{"formula": "Ba2LaTaO6", "sg": "P21/c", "case": "Y on Ba's site", "xc": "r²SCAN with HSE06 band edges", "remark": "further charges may be stable", "emission linewidth at 300 K for hole capture by the 0 charge state [eV]": 0.65}
{"formula": "zircon-type LuVO4", "sg": "I41/amd", "case": "nitrogen at the oxygen position (N_O)", "xc": "r²SCAN with HSE06 band edges", "emission linewidth at 300 K for hole capture by the -1 charge state [eV]": 0.61}
{"formula": "TmOI", "sg": "P4/nmm", "case": "zirconium at the thulium position (Zr_Tm)", "xc": "r²SCAN+rVV10 with HSE06 band edges", "emission linewidth at 300 K for hole capture by the 0 charge state [eV]": 0.51}
{"formula": "LiGeBO4", "sg": "I-4", "case": "germanium on the lithium site (Ge_Li)", "xc": "r²SCAN with HSE06 band edges", "remark": "further charges may be stable", "free-to-bound emission linewidth at 300 K (electron capture in charge state +3) [eV]": 0.79}
{"formula": "wurtzite ZnO", "sg": "P63mc", "case": "rhodium at the zinc position (Rh_Zn)", "xc": "DD-RSH-CAM", "free-to-bound emission linewidth at 300 K (electron capture in charge state +1) [eV]": 0.77}
{"formula": "Rb2SrThS4", "sg": "P2/m", "case": "rubidium vacancy (V_Rb), Wyckoff position 1a (0, 0, 0)", "xc": "r²SCAN+rVV10 with HSE06 band edges", "remark": "further charges may be stable", "free-to-bound emission linewidth at 300 K (electron capture in charge state 0) [eV]": 0.43}
{"formula": "orthorhombic MgSiO3 perovskite", "case": "aluminum at the silicon position (Al_Si)", "xc": "r²SCAN with HSE06 band edges", "remark": "further charges may be stable", "free-to-bound emission linewidth at 300 K (electron capture in charge state 0) [eV]": 0.83}
{"formula": "Ca6HfO8", "sg": "Fm-3m", "case": "nitrogen at the oxygen position (N_O), on the 24e position, fractional coordinates 0.22, 0, 0", "xc": "r²SCAN with HSE06 band edges", "free-to-bound emission linewidth at 300 K (electron capture in charge state 0) [eV]": 0.64}
{"formula": "SrTiSiO5", "sg": "C2/c", "case": "fluorine at the oxygen position (F_O), on the 4e position, fractional coordinates 0, 0.06, 0.25", "xc": "r²SCAN with HSE06 band edges", "remark": "further charges may be stable; Its formation energy is below zero at every Fermi level, so either the crystal takes up this defect in bulk, or a competing phase that would limit it isn't listed", "emission linewidth at 300 K for hole capture by the 0 charge state [eV]": 0.74}
{"formula": "B-Nb2O5", "case": "chromium at the niobium position (Cr_Nb)", "xc": "r²SCAN with HSE06 band edges", "emission linewidth at 300 K for hole capture by the -1 charge state [eV]": 0.61}
{"formula": "Na3AsS3", "sg": "P213", "case": "sulfur self-interstitial (S_i)", "xc": "r²SCAN with HSE06 band edges", "remark": "further charges may be stable", "free-to-bound emission linewidth at 300 K (electron capture in charge state +1) [eV]": 0.41}
{"formula": "Li4WO5", "sg": "P-1", "case": "vanadium at the lithium position, 2i site at (0.07, 0.19, 0.7)", "xc": "r²SCAN with HSE06 band edges", "remark": "further charges may be stable", "free-to-bound emission linewidth at 300 K (electron capture in charge state +3) [eV]": 0.69}
{"formula": "geikielite (MgTiO3)", "sg": "R-3", "case": "F on O's site", "xc": "r²SCAN with HSE06 band edges", "remark": "further charges may be stable", "emission linewidth at 300 K for hole capture by the 0 charge state [eV]": 0.67}
{"formula": "NaSi", "sg": "C2/c", "case": "silicon vacancy (V_Si), site (0.06, 0.2, 0.69), multiplicity 8, Wyckoff letter f", "xc": "r²SCAN with HSE06 band edges", "free-to-bound emission linewidth at 300 K (electron capture in charge state +1) [eV]": 0.32}
{"formula": "CuAu-ordered InAlAs2", "sg": "P-4m2", "case": "In vacancy", "xc": "r²SCAN+rVV10 with HSE06 band edges", "free-to-bound emission linewidth at 300 K (electron capture in charge state -1) [eV]": 0.27}
{"formula": "Mg2SeS", "sg": "P3m1", "case": "Mg vacancy, site 1a at 0 0 0", "xc": "r²SCAN with HSE06 band edges", "free-to-bound emission linewidth at 300 K (electron capture in charge state -1) [eV]": 0.43}
{"formula": "clinobarylite (BaBe2Si2O7)", "case": "lithium at the beryllium position (Li_Be)", "xc": "r²SCAN with HSE06 band edges", "free-to-bound emission linewidth at 300 K (electron capture in charge state 0) [eV]": 0.82}
{"formula": "monoclinic ZrO2", "case": "oxygen vacancy (V_O), on the 4e position, fractional coordinates 0.43, 0.17, 0.66", "xc": "HSE06", "remark": "further charges may be stable", "emission linewidth at 300 K for hole capture by the +1 charge state [eV]": 0.67}
{"formula": "CdSiP2 chalcopyrite", "case": "cadmium vacancy (V_Cd)", "xc": "HSE06", "remark": "further charges may be stable", "free-to-bound emission linewidth at 300 K (electron capture in charge state -1) [eV]": 0.31}
{"formula": "Sr2ScSbO6", "sg": "P21/c", "case": "antimony on the scandium site (Sb_Sc)", "xc": "r²SCAN with HSE06 band edges", "remark": "further charges may be stable", "emission linewidth at 300 K for hole capture by the 0 charge state [eV]": 0.67}
{"formula": "TiO2(B)", "case": "oxygen vacancy (V_O), 4i site at (0.13, 0, 0.5)", "xc": "r²SCAN with HSE06 band edges", "remark": "further charges may be stable", "emission linewidth at 300 K for hole capture by the +1 charge state [eV]": 0.69}
{"formula": "CsHoCdTe3", "sg": "Cmcm", "case": "cadmium on the holmium site (Cd_Ho)", "xc": "r²SCAN+rVV10 with HSE06 band edges", "remark": "further charges may be stable", "free-to-bound emission linewidth at 300 K (electron capture in charge state 0) [eV]": 0.45}
{"formula": "CdZn7Se8", "sg": "F-43m", "case": "zinc vacancy (V_Zn), 4b position, fractional coordinates 0.5, 0.5, 0.5", "xc": "r²SCAN with HSE06 band edges", "free-to-bound emission linewidth at 300 K (electron capture in charge state -1) [eV]": 0.34}
{"formula": "matlockite-type NdOCl", "case": "sulfur at the chlorine position (S_Cl)", "xc": "r²SCAN with HSE06 band edges", "remark": "further charges may be stable", "free-to-bound emission linewidth at 300 K (electron capture in charge state 0) [eV]": 0.57}
{"formula": "Ti3O3N2", "sg": "Cmcm", "case": "chromium at the titanium position (Cr_Ti), site (0, 0.14, 0.55), multiplicity 8, Wyckoff letter f", "xc": "r²SCAN with HSE06 band edges", "free-to-bound emission linewidth at 300 K (electron capture in charge state 0) [eV]": 0.54}
{"formula": "SrZr(PO4)2", "sg": "P-1", "case": "nitrogen at the oxygen position (N_O), 2i site at (0.19, 0.42, 0.97)", "xc": "r²SCAN with HSE06 band edges", "free-to-bound emission linewidth at 300 K (electron capture in charge state 0) [eV]": 0.80}
{"formula": "Li6Ho(BO3)3", "sg": "P21/c", "case": "silicon at the boron position (Si_B), on the 4e position, fractional coordinates 0.06, 0.62, 0.69", "xc": "r²SCAN with HSE06 band edges", "emission linewidth at 300 K for hole capture by the -1 charge state [eV]": 0.89}
{"formula": "ZnAu2F8", "sg": "P21/c", "case": "interstitial Au", "xc": "r²SCAN with HSE06 band edges", "emission linewidth at 300 K for hole capture by the 0 charge state [eV]": 0.45}
{"formula": "KCuS", "sg": "Pnma", "case": "manganese at the copper position (Mn_Cu)", "xc": "r²SCAN+rVV10 with HSE06 band edges", "free-to-bound emission linewidth at 300 K (electron capture in charge state +1) [eV]": 0.30}
{"formula": "SrTaF7", "sg": "P21/m", "case": "fluorine self-interstitial (F_i)", "xc": "r²SCAN with HSE06 band edges", "remark": "further charges may be stable", "free-to-bound emission linewidth at 300 K (electron capture in charge state 0) [eV]": 0.97}
{"formula": "beta-Li3TaO4", "sg": "C2/c", "case": "O vacancy, site 8f at 0.2 0.12 0.37", "xc": "r²SCAN with HSE06 band edges", "remark": "further charges may be stable", "emission linewidth at 300 K for hole capture by the +1 charge state [eV]": 0.78}
{"formula": "Si2(CN2)N2", "sg": "Aea2", "case": "aluminum at the silicon position (Al_Si)", "xc": "HSE06", "remark": "further charges may be stable", "free-to-bound emission linewidth at 300 K (electron capture in charge state 0) [eV]": 0.55}